DFT results

We ran DFT-r2SCAN on SrYPd₂ [P4/mmm] and found that its rigidity modulus is 25.8 GPa, its tensile modulus is 67.8 GPa, its Poisson's ratio (μ) is 0.31, its mass density is 6.87 g cm⁻³, its incompressibility K is 61.1 GPa and its A_U is 0.38. When Ca₂Ag₄Al₃ [Cmce] is calculated with DFT-r2SCAN, the DOS at E_F is 0.36 per eV per atom. When AgCuF₃ [C2/c] is calculated with r2SCAN+U, the mean Bader charge on silver atoms is 0.80 e, the mean Bader charge on copper atoms is 1.44 e and the mean Bader charge on fluorine atoms is -0.75 e. When ScRu2Bi [Fm-3m] is calculated with DFT-r2SCAN, the wavelength of the dip in reflectivity is 500 nm and the R_min at the reflectivity dip is 46 %. We ran r2SCAN+rVV10 on TlOsBr₆ [C2/c] and found that its electron density-of-states effective mass is 3.5 m0, its electron effective density of states (Nc) at room temperature is 1.7e+20 cm^-3, its separation between the lowest conduction band and the next one of the same spin is 0.00 eV, its hole mass is 1.4 m0, its hole DOS mass m_dh is 1.3 m0 and its valence-band effective DOS at room temperature is 3.9e+19 cm^-3. When CaYRhAg [P4mm] is calculated with DFT-r2SCAN, the reflectance (λ = 450 nm) is 43 %, the reflectance (λ = 550 nm) is 53 %, the reflectance (λ = 633 nm) is 62 % and the reflectance (λ = 650 nm) is 62 %. We ran r2SCAN+rVV10 on Ba3P2Se8 [P21/c] and found that its bulk modulus B is 33 GPa. We ran DFT-HSE06 on Ba₂AuP₃ [P2₁/c] and found that its calculated band gap E_g is 0.88 eV. We ran DFT-r2SCAN on Y₂NiRh₄As₃ [P4̄m2] and found that its atomic volume is 17.0 A^3/atom. We ran DFT-r2SCAN on Ti₃Sb₂ [Pnma] and found that its mean Bader charge on titanium atoms is 1.05 e and its mean Bader charge on antimony atoms is -1.57 e. We ran DFT-r2SCAN on MnCoSb [P4/nmm] and found that its N(E_F) with SOC is 0.36 per eV per atom. We ran DFT-r2SCAN on CoIr₅Al₆ [Cmmm] (remark: metallic, and in good metals electrons carry most of the heat) and found that its K/G is 1.85, its longitudinal sound velocity is 5.70 km s⁻¹, its S-wave velocity V_S is 3.20 km s⁻¹, its mean sound speed is 3.56 km s⁻¹, its θ_D is 449 K and its glass limit of κ_lat is 1.2 W/m-K.